Calculated properties

1. CsAcS2 [P6_3/mmc, no. 194]: r2SCAN mean electron mass 0.58 electron masses
2. TaNiCo4 [F-43m]: r2SCAN density of states within about 0.2 eV of the Fermi level 1.178 states/eV per atom, spin polarisation near the Fermi level -59.50 %, largest spin moment on one atom 1.746 μB
3. CaH2 [Fm-3m], +1% biaxial strain in the (001) plane, other dimensions held: r2SCAN computed band gap 0.61 eV
4. Ba2GaO3Br [P4/nmm, no. 129], pressure: 9 GPa: HSE06 computed band gap 3.89 eV
5. Na2AgAuS2 [P-6m2, no. 187]: PET-OMat-S (machine-learned potential) (remark: without LO-TO splitting) top optical phonon 213 cm⁻¹
6. InPbSb [P6_3mc, no. 186]: TM volume 30.1 Å³ per atom
7. Hf2InP [P6_3/mmc, no. 194]: PBEsol volume 20.1 Å³ per atom
8. TiWS3Se [P3m1, no. 156]: r2SCAN+D3(BJ) density 5.886 g/cm³, mean distance to the nearest neighbour 2.436 Å, lattice constant a 3.276 Å, lattice constant c 24.70 Å, mean distance from the Ti site to its 6 nearest neighbours 2.418 Å